First-principles data

tetragonal SnRhTa₄ in I422; optB86b-vdW; cell volume per atom: 18.1 Å³/atom
tetragonal Al₄Ga₂CdLa in P4/mmm; MACE-MPA-0 (machine-learned potential) (remark: doubtful: it relaxed to a cell whose proportions differ from the given one's by over 8%); cell volume per atom: 20.5 Å³/atom